HSE06 hybrid DFT run on AuAlS2 (space group P42/m) finished: cell volume per atom = 29.4 A^3/atom